DFT results

alpha-quartz SiO2 (space group P3221), interstitial Pt, charge -1, spin 1/2, about C1 symmetry, nucleus: Pt with 1 Si at 2.20 Å and 2 O at 2.34 to 2.35 Å, part of the defect and with the most spin | HSE06 (remark: transition-metal guests' couplings missed their lab check; this charge is never the stable one; much of the isotropic part may be the PAW potential's error; the orbital term is left out, and may be large) | ¹⁹⁵Pt principal hyperfine coupling constant (smallest in magnitude): 14560 MHz | intermediate-magnitude principal value of the ¹⁹⁵Pt hyperfine tensor: 14679 MHz | largest-magnitude principal ¹⁹⁵Pt HFCC: 14904 MHz | core-polarization part of the isotropic ¹⁹⁵Pt hyperfine coupling: -426 MHz
gas-phase reaction RhCp(CO)2 → RhCp(CO) + CO | RPBE//PBE0-D3(BJ) (remark: not checked against measurements; a ground state's spin is unsure) | ΔHr(T = 298 K): 214.2 kJ/mol
bare W(110), isopropoxodimethylaluminium adsorbed on a full inhibitor layer of aniline (bound by aniline → C6H6N* + ½ H2; 2.0 per nm²), less one molecule per cell,, 1.48 nm² cell, gas at 10 Pa | transition-state theory on rev-vdW-DF2//r2SCAN+rVV10 (remark: not checked against measurements; with estimated vibrations) | common logarithm of the fraction of sites occupied by the intact molecule at equilibrium at 250 °C, disregarding reactions: 0.0
gaseous methoxo(methyl)bis(methylcyclopentadienyl)zirconium (Zr(MeCp)2Me(OMe)), Zr atom (bonded to O and 11 C), isolated molecule | PBEsol ΔSCF on r2SCAN+rVV10 geometries (remark: its lab check passed, but lacked some of these elements; less sure for a transition metal in a compound) | XPS chemical shift of Zr 3d5/2 vs. Zr bonded to 4 Cl in ZrCl4(g): -3.36 eV
elementary step Ni(CH2CHCH)* → Ni* + CH2CHCH* on the Si-terminated NiSi2(111) slab | rev-vdW-DF2 (remark: this method missed its lab check; the saddle is mainly another motion than the bond's breaking) | transition-state energy relative to the adsorbed reactant: 0.64 eV
isolated system of one neutral phosphorus atom and one neutral thallium atom, spin-polarized (unrestricted), lowest state found | scalar-relativistic PBE0 (remark: unlike r2SCAN's) | 2M_S at R = 0.4 Å: 0.00 | 2M_S at R = 0.45 Å: 0.00 | 2M_S at R = 0.5 Å: 0.00
the gas-phase reaction HfCl4(OH2) → HfCl4 + H2O | a collision-limit estimate on ωB97M(2)//PBE0-D3(BJ) (remark: not checked against measurements) | log10 k∞ (s⁻¹), upper bound, 200 °C: 9.4 | log10 k∞ (s⁻¹), upper bound, 300 °C: 10.5 | log10 k∞ (s⁻¹), upper bound, 400 °C: 11.3
EtOH adsorbed on hydroxylated monoclinic ZrO2(-111), with 4.5 bridging OH per nm², associative (non-dissociative) adsorption at 0.75 nm⁻² | ωB97M-V//r2SCAN+rVV10 (remark: not checked against measurements; a bond of the surface opens) | adsorption energy (negative if bound): -1.35 eV
the gas-phase dissociation Cu(O2CH) → Cu + O2CH | PBE0-D3(BJ)//ωB97X-D3(BJ) (remark: not checked against measurements) | bond dissociation energy at 0 K: 3.33 eV
amorphous InGaZnO_x (In/Ga/Zn molar ratio 2/1/2), O atom (bonded to 2 In and 2 Zn; 3.20 Å from the defect) at interstitial H (charge +1; as a hydroxyl; nearest metals Zn at 2.5 Å, Zn at 2.5 Å, Zn at 2.5 Å, In at 2.6 Å and In at 2.7 Å) | r²SCAN (remark: such values missed their lab check; a learned potential made the glass; the structure isn't a minimum in HSE06) | ¹⁷O quadrupolar coupling constant C_Q: -1.48 MHz | asymmetry parameter η of the electric field gradient tensor: 0.64
initially bare TiN(100), then modified (N replaced by 2 O: 1.4 per nm²), recoil ejection of O from the surface, single recoil event of 8.362 eV, outermost O knocked outward at 0° to the surface normal, 1 O-Ti bond to the substrate, 0.71 nm² supercell at 0 K | r2SCAN molecular dynamics | O restoring force (t = 5.7 fs): 6.31 eV/Å | O restoring force (t = 13.02 fs): 2.97 eV/Å | O restoring force (t = 20.68 fs): 2.00 eV/Å | O restoring force (t = 32.07 fs): 1.16 eV/Å | O restoring force (t = 46.01 fs): 0.55 eV/Å | O restoring force (t = 59.14 fs): 0.42 eV/Å
NaCu4Sb2 (space group R-3m), r2SCAN structure | LAK + Boltzmann transport with a constant mean free path (remark: not checked against measurements) | orbital MR (B ⊥ I, Bλ = 100 T nm, three-axis average): 1.5 % | orbital MR (B ⊥ I, Bλ = 1000 T nm, three-axis average): 48 % | orbital Δρ∥/ρ0 averaged over three axes at Bℓ = 100 T·nm: 1.3 % | orbital Δρ∥/ρ0 averaged over three axes at Bℓ = 1000 T·nm: 22 %
a-MgSiO3, reaction Si-O + NH3 → Si-NH2 + H-O of one molecule with one Si-O bond, at one 1.62 Å bond picked as typical, with the attacked Si bonded to 4 O, and the leaving O to 1 Si and 3 Mg at angles of 80°, 128° and 139° to the bond, before the molecule comes | r2SCAN+rVV10 (remark: a learned potential made the glass) | net charge on the attacked Si by Bader partitioning: 3.22 e | Bader charge on the leaving O atom: -1.64 e
amorphous In-Ga-Zn oxide (In:Ga:Zn = 10:1:1), O atom (bonded to 3 In; 2.77 Å from the defect) at interstitial H (charge -1; as H on metal; nearest metals In at 1.8 Å, In at 2.7 Å, In at 2.7 Å, In at 3.1 Å and In at 3.1 Å) | r²SCAN (remark: such values missed their lab check; a learned potential made the glass; usually not the lowest form at this charge) | ¹⁷O quadrupolar coupling constant C_Q: 4.87 MHz | asymmetry parameter η of the electric field gradient tensor: 0.82
an O vacancy in amorphous In-Ga-Zn oxide (In:Ga:Zn = 3:1:2), mean over samples | HISS + transition-state theory with r2SCAN prefactors (remark: a learned potential made the glass; not checked against measurements) | log10 D_eff [cm²/s] (T = 100 °C, EF = CBM, trapping at q = 0): -22.4 | log10 D_eff [cm²/s] (T = 200 °C, EF = CBM, trapping at q = 0): -17.9 | log10 D_eff [cm²/s] (T = 300 °C, EF = CBM, trapping at q = 0): -14.9 | log10 D_eff [cm²/s] (T = 400 °C, EF = CBM, trapping at q = 0): -12.9
aqueous-phase [Cu(C2H8N2)(H2O)]+, distorted trigonal planar, singlet, ligand bound by 2 amine N; ligand, in any protonation state: ethylenediamine | B3LYP-D4/C-PCM with no outer waters | shortest bond length from Cu to the ligand's amine N: 2.081 Å | longest bond length from Cu to the ligand's amine N: 2.100 Å | d(Cu–OH2): 2.002 Å